With r2SCAN+rVV10, we obtain for the reaction O-H* + Ru(tmm)(CO)3 → O-Ru(CO)3(tmm·H)* (Ru(tmm)(CO)3 = tricarbonyl(trimethylenemethane)ruthenium) at a full inhibitor layer of aniline (bound by aniline + OH* → C6H6N* + H2O; 3.9 per nm²), less one molecule per cell, on amorphous Ta2O5 surface bearing 4.7 OH groups per nm² (1.27 nm² supercell) (remark: one patch of a glass that a learned potential made; the slab has a lower form) a net Bader charge of the reacting O atom at the TS of -1.12 e, a net Bader charge of the reacting H atom at the TS of 0.28 e, a net Bader charge of the reacting Ru atom at the TS of 0.96 e and a net Bader charge of the reacting C atom at the TS of -0.22 e. Calculations on the reaction O-H* + Hf(NMe2)4 → O-Hf(NMe2)3* + HNMe2 (Hf(NMe2)4 = tetrakis(dimethylamido)hafnium) at a full inhibitor layer of aniline (bound by aniline + OH* → C6H6N* + H2O; 4.2 per nm²) on amorphous HfO2 surface bearing 6.7 OH groups per nm² (1.19 nm² supercell) with r2SCAN+rVV10 (remark: a surface atom is drawn up, over an unknown barrier; an unconfirmed saddle; one patch of a glass that a learned potential made) yield a net Bader charge of the reacting O atom at the TS of -1.29 e, a net Bader charge of the reacting H atom at the TS of 0.58 e, a net Bader charge of the reacting Hf atom at the TS of 2.45 e and a net Bader charge of the reacting N atom at the TS of -1.25 e. Calculations on the reaction [CHO2]* + Ru(tmm)(CO)3 → [CHO2]Ru(tmm)(CO)2* + CO (Ru(tmm)(CO)3 = tricarbonyl(trimethylenemethane)ruthenium) at a full inhibitor layer of HCOOH (bound by HCOOH + NH2* → CHO2* + NH3; 4.3 per nm²), less one molecule per cell, on amorphous Si3N4 with 4.3 NH2 and 4.3 NH per 100 Å² of surface (1.16 nm² supercell) with r2SCAN+rVV10 (remark: one patch of a glass that a learned potential made; the slab has a lower form) yield a net Bader charge of the reacting O atom at the TS of -1.22 e, a net Bader charge of the reacting Ru atom at the TS of 0.88 e and a net Bader charge of the reacting C atom at the TS of 1.14 e. With r2SCAN+rVV10, we obtain for the reaction O-[C4H12NSi]* + HfI4 → O-HfI3* + [C4H12NSi]I at a full inhibitor layer of bis(dimethylamino)dimethylsilane (bound by SiMe2(NMe2)2 + H* → SiC4H12N* + C2H7N; 2.1 per nm²), less one molecule per cell, on amorphous SiO2 with 4.1 OH per nm² (1.45 nm² cell) (remark: one patch of a glass that a learned potential made; the reference layer relaxed to a lower form; the slab has a lower form) a net Bader charge of the reacting O atom at the TS of -1.58 e, a net Bader charge of the reacting Si atom at the TS of 2.84 e, a net Bader charge of the reacting Hf atom at the TS of 2.22 e and a net Bader charge of the reacting I atom at the TS of -0.53 e. Calculations on the reaction O-H* + WCl5 → O-WCl4* + HCl at a full inhibitor layer of bis(dimethylamino)dimethylsilane (bound by SiMe2(NMe2)2 + H* → SiC4H12N* + C2H7N; 1.8 per nm²) on amorphous Al2O3 surface bearing 7.2 OH groups per nm² (1.11 nm² supercell) with r2SCAN+rVV10 (remark: one patch of a glass that a learned potential made; the slab has a lower form) yield a net Bader charge of the reacting O atom at the TS of -1.25 e, a net Bader charge of the reacting H atom at the TS of 0.51 e, a net Bader charge of the reacting W atom at the TS of 2.40 e and a net Bader charge of the reacting Cl atom at the TS of -0.51 e. Calculations on the reaction Mo(CO)5* + H2 → Mo(CO)5(H2) (which leaves the surface) on Cu2O(100) with 5.6 bridging OH per nm² (a model of copper's native oxide), carrying the product of Mo(CO)6 → Mo(CO)5* + CO (1.43 nm² supercell) with r2SCAN+rVV10 yield a net Bader charge of the reacting O atom at the TS of -1.16 e and a net Bader charge of the reacting Mo atom at the TS of 1.41 e. With r2SCAN+rVV10, we obtain for the reaction O-H* + HfCl4 → O-HfCl3* + HCl (first ligand exchange) on TiN(111), with a full layer of O in the places of the next N, and H on one O in three (0.93 nm² cell) a net Bader charge of the reacting O atom at the saddle point of -1.30 e, a net Bader charge of the reacting H atom at the saddle point of 0.43 e, a net Bader charge of the reacting Hf atom at the saddle point of 2.53 e and a net Bader charge of the reacting Cl atom at the saddle point of -0.43 e. With r2SCAN+rVV10, we obtain for the etch step *SnF + HCl(g) → *SnF-Cl + H (on 1 F) (HCl splitting its H-Cl bond) on rutile SnO2(110) after surface fluorination to a terminal F coverage of 4.7/nm² and a bridging F coverage of 4.7/nm² (1.29 nm² surface cell) (remark: sensitive to the slab's thickness) a Bader charge of the reacting O at the TS of -1.29 e, a Bader charge of the reacting Sn at the TS of 2.58 e, a Bader charge of the reacting Cl at the TS of -0.41 e and a Bader charge of the reacting H at the TS of 0.50 e. Calculations on the reaction O-H* + Ru(EtCp)2 → O-Ru(EtCp)* + EtCpH (Ru(EtCp)2 = bis(ethylcyclopentadienyl)ruthenium) at a full inhibitor layer of 3-hexyne (bound by hexyne + H* → C6H11*; 2.7 per nm²) on amorphous TiO2 with 4.1 OH per nm² (1.46 nm² cell) with r2SCAN+rVV10 (remark: an unconfirmed saddle; one patch of a glass that a learned potential made) yield a net Bader charge of the reacting O atom at the TS of -1.10 e, a net Bader charge of the reacting H atom at the TS of 0.41 e, a net Bader charge of the reacting Ru atom at the TS of 0.81 e and a net Bader charge of the reacting C atom at the TS of -0.19 e. With r2SCAN+rVV10, we obtain for the reaction MoO2(acac)2 → MoO(acac)2* + O* (MoO2(acac)2 = bis(acetylacetonato)dioxomolybdenum) on Mo(110) (clean surface) (1.54 nm² supercell) (remark: an unconfirmed saddle; other bonds change too) a net Bader charge of the reacting O atom at the TS of -1.12 e. Calculations on the reaction O-H* + O-MoF5* → (O)2MoF4* + HF (later ligand exchange; following O-H* + MoF6 → O-MoF5* + HF; the grafted Mo is bonded to one O and one OH of the surface) on amorphous InGaZnO4 with 6.9 OH per nm² (1.16 nm² cell) with r2SCAN+rVV10 (remark: one patch of a glass that a learned potential made) yield a net Bader charge of the reacting O atom at the saddle point of -1.13 e, a net Bader charge of the reacting H atom at the saddle point of 0.68 e, a net Bader charge of the reacting Mo atom at the saddle point of 3.02 e and a net Bader charge of the reacting F atom at the saddle point of -0.74 e. With r2SCAN+rVV10, we obtain for the reaction Ru(tmm)(CO)3 → Ru(tmm)(CO)2* + CO (Ru(tmm)(CO)3 = tricarbonyl(trimethylenemethane)ruthenium) at a full inhibitor layer of butylphosphonic acid (bound by BuPO3H2 + OH* → PC4H10O3* + H2O; 1.4 per nm²) on amorphous WO3 with 4.1 OH per nm² (a model of tungsten's native oxide) (1.46 nm² cell) (remark: an unconfirmed saddle; one patch of a glass that a learned potential made) a net Bader charge of the reacting O atom at the TS of -1.14 e, a net Bader charge of the reacting Ru atom at the TS of 0.86 e and a net Bader charge of the reacting C atom at the TS of 1.15 e. With r2SCAN+rVV10, we obtain for the reaction iPrOH → OiPr* + H* (by O-H scission; iPrOH = isopropanol) on Ru(0001) (clean surface) (1.01 nm² supercell) a net Bader charge of the reacting O atom at the TS of -1.03 e and a net Bader charge of the reacting H atom at the TS of 0.10 e.